{"compound": "NSc", "space_group": "Fm-3m", "system": "-2% [111] uniaxial strain", "method": "DFT-LDA", "density of states within about 0.2 eV of the Fermi energy [states/eV per atom]": 0.036, "E(ε) − E(0) [meV/atom]": 5.875, "stress along the uniaxial loading direction (positive for tension) [GPa]": -8.341}
{"compound": "Ag₃BSe₃", "space_group": "R-3c", "method": "SevenNet-0 (machine-learned potential)", "remark": "doubtful: it relaxed to a cell whose proportions differ from the given one's by over 8%", "formation energy [eV atom⁻¹]": -0.10}
{"compound": "ilmenite-type MnNiO₃", "system": "+4.5% [1-100] uniaxial strain", "experiment": "unstrained MnNiO3 (ilmenite, R-3): saturation moment per atom = 0.14 μB (approximate, per formula unit)", "method": "HSE06 hybrid DFT", "remark": "not the ground state", "magnetic moment per atom [Bohr magnetons per atom]": 1.00}
{"compound": "Cr4B6O15", "space_group": "P1", "method": "r2SCAN meta-GGA", "computed E_g sampled on the k-grid (possibly larger than the full-zone gap, set to 0 when less than 0.1 eV) [eV]": 2.97}